First-principles data

Formula, Symmetry, Method, Result
Co2Ga3, No. 164, PBEsol, elastic stiffness coefficient c33 331.5 GPa; elastic stiffness coefficient c44 66.26 GPa; Hill-averaged Poisson ratio 0.293; longitudinal wave speed c_L in a polycrystal 5.606 km s⁻¹; polycrystalline shear wave velocity 3.034 km s⁻¹; Debye temperature from elastic constants 425.8 K
Cu2ZrP2, No. 164, r2SCAN, elastic stiffness coefficient c33 241.2 GPa; elastic stiffness coefficient c44 54.09 GPa; Hill-averaged Poisson ratio 0.288; longitudinal wave speed c_L in a polycrystal 6.167 km s⁻¹; polycrystalline shear wave velocity 3.365 km s⁻¹; Debye temperature from elastic constants 449.0 K
CaCu3Ge, P4mm, PBEsol, elastic stiffness coefficient c33 147.8 GPa; elastic stiffness coefficient c44 38.80 GPa; direction-averaged ω_p 6.316 eV; Drude plasma frequency for light polarized in the basal plane 5.596 eV; c-axis unscreened plasma energy 7.551 eV; direction-averaged ρλ 9.811 10⁻¹⁶ Ω m²
ZrTiZn, No. 123, HSE06, elastic stiffness coefficient c33 140.8 GPa; elastic stiffness coefficient c44 111.2 GPa; Hill-averaged Poisson ratio 0.282; longitudinal wave speed c_L in a polycrystal 5.491 km s⁻¹; polycrystalline shear wave velocity 3.023 km s⁻¹; Debye temperature from elastic constants 380.2 K
LuIr2Al3, P6/mmm, PBEsol, elastic stiffness coefficient c33 366.7 GPa; elastic stiffness coefficient c44 82.48 GPa; direction-averaged ω_p 5.120 eV; Drude plasma frequency for light polarized in the basal plane 3.987 eV; c-axis unscreened plasma energy 6.844 eV; direction-averaged ρλ 11.76 10⁻¹⁶ Ω m²
CaNiGa6, No. 123, PBEsol, elastic stiffness coefficient c33 132.9 GPa; elastic stiffness coefficient c44 39.92 GPa; Hill-averaged Poisson ratio 0.289; longitudinal wave speed c_L in a polycrystal 4.556 km s⁻¹; polycrystalline shear wave velocity 2.483 km s⁻¹; Debye temperature from elastic constants 318.1 K
ScAl4N5, No. 119, PBEsol, elastic stiffness coefficient c33 262.2 GPa; elastic stiffness coefficient c44 89.78 GPa; Hill-averaged Poisson ratio 0.312; longitudinal wave speed c_L in a polycrystal 9.454 km s⁻¹; polycrystalline shear wave velocity 4.941 km s⁻¹; Debye temperature from elastic constants 736.0 K
Hf2Ti3Ir, No. 166, HSE06, elastic stiffness coefficient c33 234.4 GPa; elastic stiffness coefficient c44 53.64 GPa; Hill-averaged Poisson ratio 0.328; longitudinal wave speed c_L in a polycrystal 4.619 km s⁻¹; polycrystalline shear wave velocity 2.335 km s⁻¹; Debye temperature from elastic constants 297.1 K